{"formula": "LuCo2B2", "sg": "Fddd, No. 70", "xc": "SevenNet-l3i5 (machine-learned potential)", "lowest Γ-point phonon frequency excluding acoustic modes (imaginary reported as negative) [1/cm]": 81.70}
{"formula": "NbNiCo4", "sg": "F-43m, No. 216", "xc": "PBEsol", "net magnetization [μB per atom]": 0.66}
{"formula": "VNIBr3", "sg": "P-1", "xc": "PET-MAD-S 1.6+D3(BJ) (machine-learned potential)", "bulk modulus K [GPa]": 14}
{"formula": "B2PSb", "sg": "R3m, No. 160", "case": "[11-20] axis strained by +2%, remaining dimensions unchanged", "xc": "optB88-vdW", "energy difference ΔE with respect to the unstrained lattice [meV/atom]": 4.640, "uniaxial normal stress (compression negative) [GPa]": 4.870}